First-principles data

| formula | case | method | remark | Zn 2p binding energy relative to the average for zinc in the defect-free film [eV] |
|---|---|---|---|---|
| amorphous In-Ga-Zn oxide (In:Ga:Zn = 3:1:1) | Zn atom (neighbours O at 1.93, 2.02 and 2.06 Å; H at 1.63 Å; nearest metal Zn at 3.20 Å; 1.63 Å from the defect) at an O vacancy holding one H (charge -1; as H on metal; the missing O was bonded to 2 In and 2 Zn; nearest metals Zn at 1.7 Å, In at 1.9 Å, Zn at 2.2 Å, In at 2.4 Å and Zn at 3.3 Å) | HSE06 ΔSCF on r²SCAN geometries | not checked against measurements; a learned potential made the glass; it may ionize in a larger cell; metals trap two of the electrons, and in HSE06 such forms are almost never as stable as charge +1; without the cell's charged background, about 0.2 eV higher per unit of positive charge | 0.14 |
| amorphous In-Ga-Zn-O (In:Ga:Zn = 3:1:2) | Zn atom (neighbours O at 1.95, 2.02, 2.03 and 2.04 Å; nearest metal Zn at 3.08 Å; 2.2 Å from the defect) at an O vacancy (charge +2; the missing O was bonded to 2 In and 1 Zn; nearest metals Zn at 2.2 Å, In at 2.6 Å, In at 2.6 Å, Zn at 2.9 Å and In at 3.1 Å) | r²SCAN ΔSCF | not checked against measurements; a learned potential made the glass; without the cell's charged background, about 0.2 eV higher per unit of positive charge | 0.53 |
| Ga-Zn-O in the amorphous phase (Ga:Zn at. ratio 5:1) | Zn atom (with a share of the trapped electrons; neighbours O at 2.00, 2.04 and 2.13 Å; nearest metal Ga at 2.60 Å; 1.6 Å from the defect) at an O vacancy (charge 0; the missing O was bonded to 1 Ga and 2 Zn; nearest metals Ga at 1.5 Å, Zn at 1.6 Å, Zn at 2.5 Å, Ga at 3.2 Å and Ga at 3.5 Å) | r²SCAN ΔSCF | not checked against measurements; a learned potential made the glass | 0.08 |
| amorphous Ga-Zn oxide (Ga:Zn = 1:1) | Zn atom (neighbours O at 1.83 and 2.01 Å; H at 1.54 Å; nearest metal Ga at 3.03 Å; 1.54 Å from the defect) at an O vacancy holding one H (charge +1; as H on metal; the missing O was bonded to 1 Ga and 3 Zn; nearest metals Zn at 2.0 Å, Zn at 2.0 Å, Ga at 2.1 Å, Zn at 2.1 Å and Ga at 3.2 Å) | LAK ΔSCF on r²SCAN geometries | not checked against measurements; a learned potential made the glass; without the cell's charged background, about 0.2 eV higher per unit of positive charge | 0.64 |
| amorphous In-Ga-Zn-O (In:Ga:Zn = 3:2:1) | Zn atom (neighbours O at 2.00, 2.05, 2.06 and 2.09 Å; H at 1.70 Å; nearest metal Ga at 3.07 Å; 1.7 Å from the defect) at interstitial H (charge -1; as H on metal; nearest metals Zn at 1.7 Å, Zn at 1.8 Å, Ga at 3.1 Å, Zn at 3.1 Å and Ga at 3.2 Å) | LAK ΔSCF on r²SCAN geometries | not checked against measurements; a learned potential made the glass; usually not the lowest form at this charge; without the cell's charged background, about 0.2 eV higher per unit of positive charge | -0.42 |
| In-Zn-O in the amorphous phase (In:Zn at. ratio 1:3) | Zn atom (neighbours O at 1.94, 1.97 and 2.20 Å; H at 1.61 Å; nearest metal Zn at 2.76 Å; 1.61 Å from the defect) at interstitial H (charge -1; as H on metal; nearest metals Zn at 1.6 Å, In at 1.9 Å, Zn at 2.7 Å, Zn at 3.0 Å and Zn at 3.1 Å) | LAK ΔSCF on r²SCAN geometries | not checked against measurements; a learned potential made the glass; usually not the lowest form at this charge; without the cell's charged background, about 0.2 eV higher per unit of positive charge | 0.33 |
| In-Zn-O in the amorphous phase (In:Zn at. ratio 2:1) | Zn atom (neighbours O at 1.91, 1.93, 1.96 and 2.18 Å; nearest metal Zn at 2.93 Å), melt-quench model no. 5, without defects | HSE06 ΔSCF on r²SCAN geometries | not checked against measurements; a learned potential made the glass | -0.12 |
| In-Zn-O in the amorphous phase (In:Zn at. ratio 1:2) | Zn atom (with a share of the trapped electrons; neighbours O at 2.00, 2.00 and 2.15 Å; nearest metal Zn at 2.35 Å; 3.92 Å from the defect) at interstitial H (charge -1; as a hydroxyl; nearest metals Zn at 2.2 Å, In at 2.5 Å, Zn at 2.5 Å, Zn at 2.6 Å and Zn at 2.7 Å) | r²SCAN ΔSCF | not checked against measurements; a learned potential made the glass; it may ionize in a larger cell; metals trap two of the electrons, and in HSE06 such forms are almost never as stable as charge +1; includes a lasting rearrangement of the glass; without the cell's charged background, about 0.2 eV higher per unit of positive charge | 0.17 |